Simulation summary

With r²SCAN ΔSCF on r²SCAN+rVV10 geometries, we obtain for a Cl atom (in Cl3Hf; bonded to Hf, and to Y of the surface; accepting an H bond from O) of the adsorbed product of the step O-H* + HfCl4 → O-HfCl3* + HCl on hydroxylated bixbyite Y2O3(111), with 3.1 bridging OH per nm² (coverage 0.52 per nm²) (remark: not checked against measurements; the product may have lower forms) a Cl 2p3/2 core-level shift with respect to Hf-bound Cl in gaseous HfCl₄ of -3.97 eV, an initial-state part of BE(Cl 2p3/2) − BE(2p3/2 of Hf-bonded Cl in HfCl₄ gas) of -2.94 eV and a final-state contribution to the Cl 2p3/2 core-level shift relative to Cl bonded to Hf in gas-phase HfCl₄ of -1.03 eV.

Calculations on interstitial H in non-crystalline In-Zn oxide of metal ratio In:Zn = 1:5 (mean over sites) with HSE06 (relaxed in HSE06) (remark: a learned potential made the glass; probably too shallow; leaves out levels buried in the valence band, so may be too shallow) yield an occupied Kohn–Sham level of H with respect to the conduction-band bottom at charge -1 of -1.66 eV.

With PBEsol ΔSCF on HSE06 geometries, we obtain for an O atom (bonded to 2 Al at 1.79 to 1.80 Å, 1 Zn at 2.02 Å and 1 In at 2.41 Å; 3.2 Å from the defect's centre; 0.7 Å into the amorphous In3GaZn2O8 from the interface) at an O vacancy with added NH (charge +3; spin moment 1 μB; 1.0 Å into the amorphous In3GaZn2O8 from the interface) in a stack of amorphous Al2O3 on amorphous In3GaZn2O8 (remark: atoms' shifts narrowly missed their lab check; one small model of the interface; the mean of any spin-split line; includes a wider rearrangement of the stack; atoms move off their sites) a change in the same atom's O 1s binding energy on introducing the defect of 1.54 eV.

Calculations on a native O interstitial in bixbyite indium(III) oxide (in its lowest form at each charge) with DFT-r2SCAN (remark: not checked against measurements) yield an algebraically smallest eigenvalue of P_ij, the elastic dipole tensor, in the 0 charge state (positive if the crystal expands) of 5.6 eV, a P_2 (q = 0), elastic dipole tensor eigenvalue with P_1 ≤ P_2 ≤ P_3 (positive for expansion) of 7.6 eV and a P_1 in the 0 charge state (elastic dipole principal values ordered P_1 ≥ P_2 ≥ P_3, positive for dilatation of the crystal) of 12.1 eV.